rev-vdW-DF2//r2SCAN+rVV10 run on GaN(0001) with every outermost Ga atom capped, 75% by OH and 25% by H2O, reaction O-H* + MoCl5 → O-MoCl4* + HCl, 1.05 nm² periodic slab model (remark: r2SCAN+rVV10 missed its lab check on barriers; a higher saddle may lie on the way; other bonds change too; the polar slab has an unscreened field; the slab has a lower form) finished: E_TS − E(separated reactants) = -0.52 eV
HSE06-D3(BJ)//r2SCAN+rVV10 run on amorphous SiO2 with 4.1 OH/nm², reaction O-H* + Co(iPr-amd)2 → O-Co(iPr-amd)* + HiPr-amd (Co(iPr-amd)2 = bis(N,N'-diisopropylacetamidinato)cobalt) at a full inhibitor layer of (dimethylamino)trimethylsilane (bound by SiMe3(NMe2) + H* → SiC3H9* + C2H7N; 2.8 per nm²), 1.45 nm² periodic slab model (remark: not checked against measurements; a higher saddle may lie on the way; from a constrained structure, not a true saddle; one patch of a glass that a learned potential made; the slab has a lower form; the true top may be higher) finished: E_TS − E(separated reactants) = 1.78 eV, E_a from the adsorbed state = 2.64 eV, transition-state energy difference between the inhibited and uninhibited surfaces (inhibited − uninhibited, each at its best site) = 2.75 eV
optB88-vdW//r2SCAN+rVV10 run on clean copper (111) surface, reaction HfCp(NMe2)3 → C11H22HfN3* + H* (by C-H scission; HfCp(NMe2)3 = (cyclopentadienyl)tris(dimethylamido)hafnium) at a full inhibitor layer of butanoic acid (bound by nPrCOOH → C4H7O2* + ½ H2; 6.1 per nm²), 1.48 nm² periodic slab model (remark: not checked against measurements; a surface atom is drawn up, over an unknown barrier; from a constrained structure, not a true saddle; the inhibitors move aside, over an unknown barrier) finished: E_TS − E(separated reactants) = 2.68 eV, E_a from the adsorbed state = 3.44 eV, transition-state energy difference between the inhibited and uninhibited surfaces (inhibited − uninhibited, each at its best site) = 3.22 eV
r2SCAN+rVV10 run on clean tungsten (110) surface, reaction Hf(NMe2)4 → C8H23HfN4* + H* (by C-H scission; Hf(NMe2)4 = tetrakis(dimethylamido)hafnium) at a full inhibitor layer of pentanenitrile (bound by BuCN → C5H8N* + ½ H2; 2.7 per nm²), less one molecule per cell,, 1.48 nm² periodic slab model (remark: not checked against measurements; an unconfirmed saddle) finished: E_TS − E(separated reactants) = -0.53 eV, E_a from the adsorbed state = 0.53 eV, transition-state energy difference between the inhibited and uninhibited surfaces (inhibited − uninhibited, each at its best site) = 3.09 eV
rev-vdW-DF2//r2SCAN+rVV10 run on Ru(0001) surface covered by disordered RuO2 with 3.8 OH/nm² (Ru native-oxide model), reaction Ru(tmm)(CO)3 → Ru(tmm)(CO)2* + CO (Ru(tmm)(CO)3 = tricarbonyl(trimethylenemethane)ruthenium) at a full inhibitor layer of acetylacetone (enol) (bound by Hacac + OH* → C5H7O2* + H2O; 2.5 per nm²), 1.57 nm² periodic slab model (remark: not checked against measurements; from a constrained structure, not a true saddle; its electronic state is in doubt; one patch of a glass that a learned potential made; the constraint may raise the top; the true top may be higher) finished: E_TS − E(separated reactants) = 0.97 eV, E_a from the adsorbed state = 1.80 eV, transition-state energy difference between the inhibited and uninhibited surfaces (inhibited − uninhibited, each at its best site) = 0.39 eV
ωB97M-V//r2SCAN+rVV10 run on amorphous HfO2 with 6.7 OH/nm², reaction O-H* + HfCl4 → O-HfCl3* + HCl at a full inhibitor layer of trichloro(propyl)silane (bound by Si(nPr)Cl3 + H* → SiC3H7Cl2* + HCl; 2.5 per nm²), less one molecule per cell,, 1.19 nm² periodic slab model (remark: not checked against measurements; one patch of a glass that a learned potential made) finished: E_TS − E(separated reactants) = -1.09 eV, E_a from the adsorbed state = 1.07 eV, transition-state energy difference between the inhibited and uninhibited surfaces (inhibited − uninhibited, each at its best site) = 0.51 eV, reaction energy from the separated reactants to the adsorbed products = -1.41 eV, overall reaction energy, separated reactants to separated products = -1.13 eV
optB88-vdW//r2SCAN+rVV10 run on clean ruthenium (0001) surface, reaction [C4H9S]* + TiBr4 → Br* + [C4H9S]TiBr3 at a full inhibitor layer of butanethiol (bound by BuSH → C4H9S* + ½ H2; 5.7 per nm²), less one molecule per cell,, 1.57 nm² periodic slab model (remark: not checked against measurements; from a constrained structure, not a true saddle; the products lie above the transition state; the top may be a constrained point on the way into the layer) finished: E_TS − E(separated reactants) = -0.20 eV
optB88-vdW//r2SCAN+rVV10 run on a-MoO3 with 4.1 OH/nm² (Mo native oxide model), reaction O-H* + Ru(tmm)(CO)3 → O-Ru(CO)3(tmm·H)* (Ru(tmm)(CO)3 = tricarbonyl(trimethylenemethane)ruthenium) at a full inhibitor layer of ethanol (bound by EtOH + OH* → C2H5O* + H2O; 3.4 per nm²), less one molecule per cell,, 1.46 nm² periodic slab model (remark: not checked against measurements; a higher saddle may lie on the way; a structure isn't fully relaxed; from a constrained structure, not a true saddle; one patch of a glass that a learned potential made) finished: E_TS − E(separated reactants) = -0.19 eV, E_a from the adsorbed state = 0.72 eV, transition-state energy difference between the inhibited and uninhibited surfaces (inhibited − uninhibited, each at its best site) = -0.19 eV